First-principles data

At the r²SCAN level, substitutional Ir on the Ga site in β-Ga2O3 (octahedral Ga site, neutral) shows an Ir displacement from the ideal lattice site of 0.08 Å.